First-principles data

Fe5P4O16 (P-1) | r2SCAN+U | bulk modulus: 80 GPa
BiPbBS4 (P21) | r2SCAN+rVV10 shifted to the HSE06 gap | onset of direct absorption at 1 per μm: 2.90 eV | calculated onset above band gap: 0.31 eV | onset of direct absorption at 10 per μm: 3.16 eV | direct absorption at 589 nm: 0.00 per μm | efficiency of an ideal solar cell 0.5 μm thick by direct absorption: 5.2 %